Sc(acac)3 adsorbed on Al/Sc-terminated Al3Sc(111) precovered with 2.5 CH3CH(CH2)CH3 per nm², 2.03 nm² cell, acac: acetylacetonate | r2SCAN+rVV10//rev-vdW-DF2 (remark: a rough estimate, and no saddle) | penetration barrier through the adlayer, relative to the gas-phase molecule: 0.09 eV
Rh(C2H4)2(acac) adsorbed on the (111) facet of rhodium precovered with 6.4 CH3 per square nanometre, 1.57 nm² cell, acac: acetylacetonate | RPBE//rev-vdW-DF2 (remark: a rough estimate, and no saddle; the path's top lies elsewhere) | penetration barrier through the adlayer, relative to the gas-phase molecule: 3.14 eV
Zn(C2H5)2 adsorbed on the (111) face of iridium with an existing adlayer of 3.1 acac/nm², 1.61 nm² cell, acac: acetylacetonate | optB88-vdW//rev-vdW-DF2 (remark: the layer has a lower arrangement that the search missed; the search may have missed a lower arrangement of the layer; a rough estimate, and no saddle) | penetration barrier through the adlayer, relative to the gas-phase molecule: 0.41 eV